{"compound": "amorphous Co65Ta35", "system": "melt-quenched, begun with parallel moments, atoms at rest, two spin channels in parallel", "method": "PBEsol + Kubo-Greenwood", "remark": "this method missed its lab check on glasses; spin mixing could raise it; from only two cells; a learned potential made the glass", "electrical resistivity in the T → 0 limit [μΩ cm]": 148}
{"compound": "initially bare amorphous InGaZnO4, then modified (added HF: 3.4 per nm²)", "system": "recoil ejection of F from the surface, kick along the outward normal to the F atom, which has 1 F-In bond to the surface and lies 0.90 Å below the highest atom, 1.16 nm² cell at 0 K, one trajectory after a recoil of 6.529 eV", "method": "r²SCAN molecular dynamics", "remark": "the fragment may still share charge with the slab where its flight was stopped; a learned potential made the glass", "potential energy change at 6.73 fs [eV]": 0.66, "potential energy change at 14.03 fs [eV]": 1.75, "potential energy change at 20.78 fs [eV]": 2.52, "potential energy change at 29.66 fs [eV]": 3.22, "potential energy change at 40.16 fs [eV]": 3.71, "potential energy change at 50.66 fs [eV]": 3.94}
{"compound": "amorphous 1:3:6 indium-gallium-zinc oxide", "system": "H atom (of a hydroxyl; nearest O at 0.991 and 1.77 Å; its O has Zn at 1.94 Å (which has 4 O), Zn at 1.99 Å (5 O), Zn at 2.07 Å (5 O)) at interstitial H (charge +1; as a hydroxyl; nearest metals Zn at 2.3 Å, Zn at 2.4 Å, Zn at 2.5 Å, Ga at 2.8 Å and Zn at 2.8 Å)", "method": "LAK on r²SCAN geometries", "remark": "such values missed their lab check, which had only other elements; a learned potential made the glass", "²H quadrupole coupling constant C_Q [MHz]": 0.213, "electric field gradient asymmetry parameter": 0.05}
{"compound": "HfSiO4", "space_group": "I41/amd", "system": "Sc on Hf's site, charge +1, spin 1, about C1 symmetry, nucleus: Si with 4 O at 1.60 to 1.67 Å, 3.28 Å from the atom with the most spin", "method": "PBEsol on HSE06 geometries", "remark": "a lower, rearranged state exists; the isotropic part lacks core polarization", "isotropic hyperfine constant a(²⁹Si) [MHz]": 10.7, "axial component b of the ²⁹Si hyperfine tensor (A∥ = a + 2b) [MHz]": -0.25}
{"compound": "the reaction CHC(CH)N* → CHCCH* + N* on Co/Si-terminated CoSi2(110)", "method": "harmonic transition-state theory on optB88-vdW//rev-vdW-DF2", "remark": "the same calculation in rev-vdW-DF2 missed its lab check on barriers; the surface itself rearranges", "lg(k_fwd/s⁻¹) at 200 °C": -4.2, "lg(k_fwd/s⁻¹) at 300 °C": -1.1, "lg(k_fwd/s⁻¹) at 400 °C": 1.0, "log10 of the reverse rate coefficient in s⁻¹ per surface site at 300 °C, for unit coverages of the reacting species": 9.1}
{"compound": "the gas-phase protolysis WO(CH3O)Cl3 + CH3OH → WO(CH3O)2Cl2 + HCl", "method": "transition-state theory with Eckart tunneling on PBE0-D3(BJ)//ωB97X-D3(BJ)", "remark": "the same calculation in ωB97M-V missed its lab check on rates; overstated, as the saddle lies below the reactants", "log10 k_HPL at 100 °C (k in cm³/molecule/s)": -13.7, "log10 k_HPL at 200 °C (k in cm³/molecule/s)": -13.9, "log10 k_HPL at 300 °C (k in cm³/molecule/s)": -14.0, "log10 k_HPL at 400 °C (k in cm³/molecule/s)": -14.0}
{"compound": "antipolar Pbca phase of ZrO2 with 6.25% Ce substitution on the cation sublattice", "system": "epitaxial constraint: polar phase (111), biaxial strain +1%, orientation of lowest energy for this phase, 1 SQS, Zr30Ce2O64", "method": "r²SCAN+rVV10", "cell volume per cation [Å^3]": 34.58, "σ∥ (mean in-plane stress, tensile positive) [GPa]": 4.3}
{"compound": "O vacancy with 2 N in place of 2 O beside it near the interface of SiO2 on the polar faces of GaN", "system": "interface 1, GaN (0001) (Ga face)/amorphous SiO2, d = 0.7 Å into the SiO2", "method": "r2SCAN meta-GGA", "remark": "one site in one model; involves a charge at which two N have bonded as N2 or its anion; the defect moves or rebonds away from this site; includes a wider rearrangement of the stack; its depth differs with its charge; the same calculation in HSE06 missed its lab check", "energy of the +3/+1 transition level relative to the valence-band edge of GaN [eV]": 0.29}
{"compound": "α-Al2O3", "system": "Si substituting for Al next to C substituting for O, charge +1, spin 1, about C1 symmetry, nucleus: Si with 5 O at 1.78 to 1.92 Å and 1 C at 1.83 Å, part of the defect, 1.83 Å from the atom with the most spin", "method": "HSE06 hybrid DFT", "remark": "the isotropic part lacks core polarization", "²⁹Si A-tensor principal component of least magnitude [MHz]": 34.0, "²⁹Si hyperfine parameter A2 (principal values ordered by magnitude) [MHz]": 35.3, "²⁹Si principal hyperfine coupling constant of largest magnitude [MHz]": 36.5}
{"compound": "the reaction CH3OH* → CH3O* + H* on Ru(0001) precovered with 1.3 dmpd per nm²", "system": "1.59 nm² cell, dmpd: 2,4-dimethylpentadienyl", "method": "optB88-vdW//rev-vdW-DF2", "remark": "the same calculation in rev-vdW-DF2 missed its lab check on clean surfaces' barriers; any barrier to entering the layer is left out", "apparent activation barrier, referenced to the gas-phase reactant [eV]": -0.15}
{"compound": "amorphous oxide of Ga and Zn in the atomic ratio 1:1", "system": "Ga atom (bonded to 4 O; 2.96 Å from the defect) at an O vacancy holding one H (charge +1; as H on metal; the missing O was bonded to 1 Ga and 3 Zn; nearest metals Zn at 2.0 Å, Zn at 2.0 Å, Ga at 2.1 Å, Zn at 2.1 Å and Ga at 3.2 Å)", "method": "r2SCAN meta-GGA", "remark": "such values missed their lab check; a learned potential made the glass; the sign means little, as η is near 1", "⁷¹Ga quadrupole coupling C_Q (eQV_zz/h) [MHz]": 4.9, "electric field gradient asymmetry parameter": 0.94}
{"compound": "amorphous In-Ga-Zn oxide (In:Ga:Zn = 1:4:1)", "system": "O atom (bonded to 3 Ga at 1.84 to 1.98 Å), defect-free, quenched sample 5", "method": "HSE06 on r²SCAN geometries", "remark": "such values missed their lab check; a learned potential made the glass", "oxygen-17 quadrupolar coupling C_Q [MHz]": 5.28}
{"compound": "alpha-quartz GeO2", "space_group": "P3121", "system": "Hf on Ge's site next to Si on Ge's site, charge 0, C1 symmetry, local vibrational mode: the 9th highest of 9, in a phonon gap", "method": "r2SCAN meta-GGA", "remark": "its lab check passed, but had no case like this", "harmonic vibrational frequency shift on substituting ³⁰Si for the defect's ²⁸Si [cm-1]": -2.1}
{"compound": "periodic bulk crystal of ZrF4", "space_group": "C2/c", "system": "etch reaction ZrF4(s) + 3 Htfac(g) → ZrF(tfac)3(g) + 3 HF(g) (tfac = trifluoroacetylacetonate)", "method": "RPBE//r²SCAN+rVV10", "remark": "only r2SCAN+rVV10 has a lab check's verdict", "overall reaction energy, normalised to the number of atoms removed [eV]": 1.40}
{"compound": "Si", "space_group": "Fd-3m", "system": "Pt_i at the 30° Shockley partial, Burgers vector 1/6⟨112⟩, line along ⟨110⟩, glide plane (111), core structure: glide set, with its core atoms paired along the line, one defect per 15.4 Å of line", "method": "r2SCAN meta-GGA", "shortest interatomic distance from Pt in the bulk crystal (charge state 0) [angstrom]": 2.40, "Lowdin charge of Pt, bulk defect in charge state 0 [e]": 0.32, "bulk defect relaxation volume (q = 0) [Å^3]": 14.0}
{"compound": "amorphous 2:3:1 indium-gallium-zinc oxide", "system": "Ga atom (bonded to 4 O at 1.86 to 1.91 Å), sample 8, generated by quenching, no defect introduced", "method": "HSE06 on r²SCAN geometries", "remark": "such values missed their lab check; a learned potential made the glass", "⁷¹Ga quadrupole coupling C_Q (eQV_zz/h) [MHz]": -11.6}
{"compound": "amorphous oxide of In and Zn in the atomic ratio 1:2", "system": "O atom (bonded to 4 Zn; 3.03 Å from the defect) at interstitial H (charge -1; as a hydroxyl; nearest metals Zn at 2.2 Å, Zn at 2.5 Å, Zn at 2.6 Å, In at 2.8 Å and In at 2.9 Å)", "method": "r2SCAN meta-GGA", "remark": "such values missed their lab check; a learned potential made the glass; it may ionize in a larger cell; metals trap two of the electrons, and in HSE06 such forms are almost never as stable as charge +1", "oxygen-17 quadrupolar coupling C_Q [MHz]": 1.78, "electric field gradient asymmetry parameter": 0.45}
{"compound": "TiN/o-Hf0.5Zr0.5O2/TiN stack in short circuit ((001)-oriented Pca2_1 film, Ti-terminated (111) electrodes)", "system": "8 cation planes thick, ordered alloy, rock-salt TiN strained to fit the film, single domain, polarization counted from cubic fluorite, with Ge in place of all the outermost cations at its top interface, polarized away from the top interface", "method": "r²SCAN+rVV10", "remark": "not checked against measurements; an interface reacted; the film became distorted at an interface", "P⊥ (E = 0, mid-film structure, vs. cubic fluorite) [μC cm⁻²]": 32.8, "electric displacement at the centre of the film [μC cm⁻²]": 27.8, "out-of-plane strain at the film center relative to bulk with the same in-plane lattice parameters [%]": 0.5}
{"compound": "wurtzite GaN with Ca on 18.8% of the cation sites and compensating vacancies on 6.25% of the N sites", "system": "stress-free, one quasi-random Ga39Ca9N45 cell", "method": "HSE06 hybrid DFT", "remark": "not checked against measurements", "a-axis length [angstrom]": 3.290, "c-axis lattice parameter [angstrom]": 5.290}
{"compound": "monoclinic HfO2", "space_group": "P2_1/c", "system": "S substituting for O next to Mg substituting for Hf, most stable geometry for each charge state", "method": "DD-r²SCAN", "remark": "its two charges lie on unlike sites or axes; not checked against measurements", "(−2/0) thermodynamic transition level above the valence band edge [eV]": 2.98, "pressure coefficient of ε(0/-2) − EV [meV/GPa]": -6, "pressure dependence of the (0/-2) level depth below EC, d(EC − ET)/dP [meV/GPa]": 13}
{"compound": "amorphous 10:1:1 indium-gallium-zinc oxide", "system": "Zn atom (bonded to 4 O; 1.94 Å from the defect) at an O vacancy (charge +2; the missing O was bonded to 2 In and 1 Zn; nearest metals Zn at 1.9 Å, In at 2.2 Å, In at 2.3 Å, In at 3.2 Å and In at 3.5 Å)", "method": "r2SCAN meta-GGA", "remark": "such values missed their lab check; a learned potential made the glass", "⁶⁷Zn NQCC (C_Q) [MHz]": -22.1, "electric field gradient asymmetry parameter": 0.39}
{"compound": "fluorinated rutile SnO2(110), with 9.3 F per nm²", "system": "reaction Sn(NH3)* + 4 F* → Sn vacancy + SnF4(NH3)(g) at a top Sn atom (originally bonded to 5 O and 1 F), 1.29 nm² cell", "method": "HSE06-D3(BJ)//r²SCAN+rVV10", "remark": "not checked against measurements; a state may be metastable; sensitive to the slab's thickness", "E_des of the etch product [eV]": 5.45}
{"compound": "wurtzite GaN alloyed with Li and P at 8.33% and 8.33% of the cation sites, respectively", "system": "unstressed, one Ga40Li4P4N48 SQS, uniform polarity inversion across the flat-layer hexagonal state", "method": "DFT-LDA", "remark": "the same calculation in r2SCAN+rVV10 missed its lab check; real films switch at far lower fields", "intrinsic coercive field for forward switching, from the steepest slope of the energy path [MV/cm]": 34.7, "Ec,int from the path's maximum slope, backward direction [MV/cm]": 35.6}
{"compound": "amorphous Ga-Zn oxide (Ga:Zn = 1:2)", "system": "Ga atom (bonded to 5 O; 3.60 Å from the defect) at interstitial H (charge -1; as H on metal; nearest metals Zn at 1.6 Å, Zn at 1.7 Å, Zn at 2.3 Å, Zn at 2.5 Å and Ga at 2.9 Å)", "method": "r2SCAN meta-GGA", "remark": "not checked against measurements; a learned potential made the glass; usually not the lowest form at this charge; without the cell's charged background, about 0.2 eV higher per unit of positive charge; with the core hole its sign may differ", "initial-state ΔBE(Ga 1s) vs. the Ga mean in the defect-free film [eV]": -0.12, "Ga 1s BE shift (initial state only, same atom, defective minus pristine) [eV]": -0.02}